fluorinated monoclinic HfO₂(-111) surface at a F coverage of 18.3 nm⁻², top Hf atom (originally bonded to 6 F; already out on the surface, 6.3 Å from its lattice site) carrying 4 Br (the surface has 4 F fewer), in a rebuilt form of the surface, 1.31 nm² cell; r²SCAN+rVV10 (remark: a state may be metastable; the surface has many rebuilt forms, and lower ones may exist; the surface is metastable, as it has a lower form); q_Bader(Hf) 2.42 e; net Bader charge of all ligands -2.28 e; outward displacement Δz of the hafnium atom 0.16 Å; minimum Hf-surface bond length 2.18 Å; no. of Hf-surface bonds left 2